First-principles data

Task: estimate the r²SCAN, initial state alone result for La10Bi8O27 (P1, no. 1) (element: O).
Answer: average O 1s binding energy in the initial-state approximation 527.27 eV and span of 1s core-level energies over all oxygen sites without final-state effects 1.87 eV

Task: estimate the r2SCAN meta-GGA result for Zn15MoO16 (Cm, no. 8).
Answer: total magnetic moment per atom 0.00 μ_B/atom

Q: What does r2SCAN meta-GGA give for a (0 1 1)-oriented K2Pd3P2 surface (P21/c, no. 14) (remark: on (011), with the saddle 0.54 eV below the gas)?
A: The ΔE‡_diss from H2S(g) (r²SCAN) is 0.00 eV.

Task: estimate the r2SCAN meta-GGA result for Ba4TiN4 (P-1, no. 2).
Answer: K_0 57 GPa

Q: What does r2SCAN meta-GGA give for monoclinic MoO2 (P21/c, no. 14)?
A: The volumetric mass density is 6.47 g/cm³, the cohesive energy is 5.88 eV atom⁻¹ and the DOS at the Fermi level is 0.16 per eV per atom.
Experimentally, it has a density of 6.44 g/cm³ (monoclinic) and a cohesive energy of 5.9898 eV per atom (monoclinic, 0 K).

Q: What does r2SCAN meta-GGA give for a neutral vacant O site in BaSc2Si3O10 (P21/m, no. 11) (O-rich)?
A: The formation energy E_f is 5.56 eV.

Task: estimate the r2SCAN meta-GGA result for a (1 1 1)-oriented Sr2PdGe3 surface (Fmmm, no. 69).
Answer: specific surface energy 0.78 J m⁻²

Task: estimate the r2SCAN meta-GGA result for a (1 1 2)-oriented MnFe3Al4 surface (I4/mmm, no. 139).
Answer: specific surface energy 1.86 J m⁻²

Q: What does r2SCAN meta-GGA give for a (10-10)-oriented Er3CuAl3Si2 surface (P-62m, no. 189)?
A: The workfunction is 3.00 eV.

Task: estimate the r2SCAN meta-GGA result for the (10-10) surface of TiNbAlC (P-3m1).
Answer: workfunction 4.10 eV

Task: estimate the r²SCAN+rVV10 result for Bi2AsS2 (C2/m).
Answer: calculated smallest direct gap 0.51 eV

Task: estimate the r²SCAN+rVV10 result for the (101) surface of MnNbSe5 (P21/m).
Answer: workfunction 4.96 eV

Q: What does r2SCAN meta-GGA give for Rh7Ir3 (C2/m, no. 12)?
A: The formation energy from the elements is -0.01 eV atom⁻¹.

Task: estimate the HSE06 hybrid DFT result for Rb3SnO3(NH2) (P-1).
Answer: calculated band gap E_g 4.09 eV

Task: estimate the r2SCAN meta-GGA result for a (2 2 1)-oriented MgTi3 surface (Pm-3m, no. 221).
Answer: workfunction 3.64 eV

Q: What does evGW0 give for Mg2ScSbO6 (R3)?
A: The calculated band gap E_g is 6.85 eV.

Task: estimate the RPBE result for a (1 2 1)-oriented FeIr4 surface (I4/m, no. 87).
Answer: RPBE adsorption energy of H -0.423 eV, CO adsorption energy (RPBE) -1.85 eV and RPBE adsorption energy of H relative to that of CO 1.43 eV

Q: What does HSE06 hybrid DFT give for LuBi3O6 (R-3, no. 148)?
A: The V/N is 17.2 A^3/atom.

Task: estimate the HSE06 hybrid DFT result for Ba4H6O (P42/nmc, no. 137).
Answer: calculated band gap E_g 3.67 eV

Q: What does the study of doping limits (r²SCAN, against HSE06's band edges) give for HgZnS2 (R3m)?
A: The n-type doping limit below the conduction band minimum is -0.14 eV and the p-type doping limit relative to the valence band maximum is -0.07 eV.

Task: estimate the r2SCAN meta-GGA result for Sc4Zr3O12 (R-3, no. 148).
Answer: K_0 194 GPa

Task: estimate the r²SCAN+rVV10 result for ordered Sr0.25Ca0.75O (R-3m, no. 166).
Answer: total magnetic moment per atom 0.00 μ_B/atom

Task: estimate the r²SCAN, at 300 K with vibrations result for stannite Cu2BeSnS4.
Answer: phonon-corrected volume V at 300 K from the r2SCAN meta-GGA 18.54 A^3/atom

Q: What does r2SCAN meta-GGA give for Bi15Zr16SbO56 (R-3m, no. 166)?
A: The formation energy from the elements is -2.55 eV atom⁻¹.

Q: What does DD-r²SCANH with spin-orbit coupling give for K2SiTe5 (I4/mcm)?
A: The calculated band gap E_g is 0.90 eV.

Task: estimate the the study of a defect (r²SCAN, against HSE06's band edges) result for interstitial Cl in triclinic CaSi2O5.
Answer: formation energy of the defect with the Fermi level at mid-gap, under growth conditions that favour it 4.82 eV and formation energy of the interstitial with the Fermi level at midgap, referenced to the pure element 3.62 eV

Task: estimate the r2SCAN meta-GGA result for a (-1 1 1)-oriented Ti9O17 surface (P-1, no. 2).
Answer: r2SCAN E_ad(CO) -0.495 eV

Task: estimate the r2SCAN meta-GGA result for a (0 2 3)-oriented Hf3Pd3Al2 surface (Cmcm, no. 63).
Answer: specific surface energy 1.78 J m⁻²

Q: What does r²SCAN, against HSE06's band edges give for a Mn substitutional on Hf in Hf7SiO16 (P1, no. 1)?
A: The defect acceptor level above the valence band edge is 2.58 eV.

Task: estimate the r2SCAN meta-GGA result for rock-salt AgF (Fm-3m) (no spin).
Answer: formation energy from the elements -1.14 eV atom⁻¹
Experimentally, AgF (Fm-3m) has a formation enthalpy of -202.9 kJ/mol (298 K).

Q: What does r2SCAN meta-GGA give for Co4Al3Ge (Pmmm, no. 47)?
A: The volumetric mass density is 7.02 g/cm³, the decomposition energy (negative if stable) is 27 meV atom⁻¹, the cohesive energy is 4.60 eV atom⁻¹ and the DOS at the Fermi level is 0.26 per eV per atom.

Task: estimate the r2SCAN meta-GGA result for a (1 1 0)-oriented Cu6TaO8 surface (I422, no. 97).
Answer: specific surface energy 0.74 J m⁻²